Calculated properties

| Formula | System | Method | Remark | Energy of the crystal that it was cut from relative to the bulk monoclinic (P21/c) phase [meV per cation] |
|---|---|---|---|---|
| slab model of the orthorhombic Pca21 Hf0.5Zr0.5O2 (111) surface (free-standing, 5 cation layers) | polar along c, Hf and Zr ordered in alternate layers, after adsorption of 3 NH3 on each face of the 45 Å² cell | one-shot HSE06 on r²SCAN+rVV10 orbitals and geometries | not checked against measurements | 66.1 |
| unsupported 6-cation-layer HfO2 (001) slab cleaved from the tetragonal P42/nmc phase | Miller indices based on a 3.6 × 3.6 × 5.2 Å unit cell, each surface carrying 1 extra O in peroxide form per 25 Å² cell | r²SCAN on r²SCAN+rVV10 geometries | not checked against measurements | 147.5 |
| unsupported 6-cation-layer ZrO2 (001) slab cleaved from the tetragonal P42/nmc phase | 3 adsorbed H2O per face per 26 Å² surface unit cell, indices based on a 3.6 × 3.6 × 5.2 Å unit cell | PBEsol on r²SCAN+rVV10 geometries | not checked against measurements | 78.7 |